DFT results

1. monoclinic C₄HfMoNb₂(010) surface (C2/m, #12), film 7.9 angstroms in thickness: AM05 near-Fermi-level density of states (DOS, window half-width ≈ 0.2 eV) 0.514 states/eV per atom
2. monoclinic Al₈GeIr₂ (C2/m, #12): HSE06 E_form -0.56 eV/atom
3. Zn2InAl2 (I4/mmm): PET-OMat-S (machine-learned potential) arithmetic mean of the Voigt and Reuss shear moduli 15.85 GPa, VRH-averaged elastic modulus E 43.41 GPa, C11 74.32 GPa, C12 56.53 GPa, C13 31.37 GPa, C33 112.6 GPa
4. monoclinic Pb₃SSeTe(100) surface (C2/m, #12), film 19.5 angstroms in thickness: MS-B86bl (remark: doubtful: it includes the strain energy of another functional's geometry) surface energy σ 0.24 J/m2
5. hexagonal O₂Si (P6₃22, #182), Se incorporated on the Si sublattice, 1 in every 12 substituted: r2SCAN theoretical max. energy gap near EF 3.741 eV, theoretical HOMO-LUMO gap 3.741 eV [lab value: undoped O2Si (α-quartz, P3121): band gap 8.9 eV]
6. orthorhombic Cs₂LiMnO₄ (Cmc2₁, #36), Cl incorporated on the O sublattice (site 2 of 3), 1 in every 16 substituted: HSE06 (remark: doubtful: a label or description may not fit the structure that was computed) ⟨dNN⟩ at the dopant site 2.442 Å
7. trigonal MgPd₃Sc₂ (P-3m1, #164): WC near-Fermi-level density of states (DOS, window half-width ≈ 0.4 eV) 0.586 states/eV per atom
8. orthorhombic AgCl₂K₅O₂ (Cmmm, #65), neutral K vacancy (13-fold site), 30-atom cell, chemical potentials of the pure elements: r²SCAN+D4 (remark: doubtful: it includes the strain energy of another functional's geometry) ΔEf 2.67 eV
9. HfCoPt2 (P4/mmm): PBEsol C13 178.8 GPa, C33 388.5 GPa, C44 149.4 GPa, maximum atom-resolved spin moment 0.824 μB, VRH Poisson's ratio 0.274
10. AlGaNb2O8 (Cm): r2SCAN (remark: doubtful) direction-averaged hole mass mh (harmonic mean) 2.628 m0
11. trigonal Al₃Co₂Ni(11-20) surface (P3m1, #156), film 5.4 angstroms in thickness: r2SCAN net spin moment 0.59 μ_B/atom
12. tetragonal Sr₄Zn (I4/mmm, #139), Cu incorporated on the Zn sublattice, 1 in every 5 substituted: r2SCAN lattice parameter a 4.021 Å, lattice parameter c 27.41 Å, average bond length at the dopant site (8 nearest neighbors) 3.360 Å, change in average atomic volume -0.734 %